Calculated properties

α-cristobalite SiO2(101) surface with 4.9 single silanol groups per nm², band of the rock of CH3 bonded to N (the 3rd highest in wavenumber of 3 such; 2 modes per cell) at the reacting site after the step O-H* + Mo(NtBu)2(NMe2)2 → O-Mo(NtBu)2(NMe2)* + HNMe2, 1.6 nm² cell
functional: r2SCAN+rVV10
remark: such values missed their lab check in r2SCAN+rVV10; the product may have lower forms
harmonic wavenumber of the band's lowest mode: 1061 cm-1
harmonic wavenumber of the band's highest mode: 1093 cm-1
harmonic wavenumber (as seen by a field normal to the surface): 1062 cm-1
harmonic wavenumber (as seen by a field parallel to the surface): 1077 cm-1

otherwise H-terminated Si(110), band of the bend of SiH bonded to Ge and two Si (mixed with the bend of SiH bonded to three Si; 3 modes per cell) at the reacting site before the step SiH2Cl2(g) → SiHCl2* + H* (at two bonded surface atoms (bare Ge and bare Ge)), 1.3 nm² cell
functional: r2SCAN+rVV10
harmonic wavenumber of the band's lowest mode: 605 cm-1
harmonic wavenumber of the band's highest mode: 652 cm-1